Calculated properties

| Formula | Case | Theory | Remark | Result |
|---|---|---|---|---|
| adsorbed Si atom on Si/Zr-terminated ZrSi(001) (CrB structure) | unreconstructed surface | DFT-r2SCAN | not checked against measurements; this ideal face wouldn't be stable in equilibrium | harmonic TST attempt frequency for the [100] hop 73 THz; magnitude of the imaginary frequency at the saddle point, along [100] 2.4 THz |
| fluorinated bixbyite In2O3(111), with 3.4 F per nm² | reaction In(NH3)2* + 3 F* → In vacancy + InF3(NH3)2(g) at a top In atom (originally bonded to 3 O and 3 F), 1.78 nm² cell | HSE06-D3(BJ)//r²SCAN+rVV10 | not checked against measurements; a state may be metastable | desorption energy of the etching product 3.41 eV |